Compound  Case  Theory  Remark  Difference of the Zr 3d binding energy from that of gaseous ZrF4 (the solid's counted from the Fermi level, and the gas's from the vacuum level) [eV]
monoclinic ZrO2(010) slab contacted on both sides by TiN(001)  Zr atom (bonded to 5 O at 1.94 to 2.24 Å; 3.1 Å into the monoclinic ZrO2(010) from the electrode's outer plane) in a stack  PBEsol ΔSCF on r2SCAN geometries  atoms' shifts narrowly missed their lab check; one small model of the interface; the stack has a lower, rebuilt form; the stack's own moments are left out; a final state screened by an electron from the metal, up to 1 eV under the poorly screened one; the oxide's binding energies are probably too high  -9.05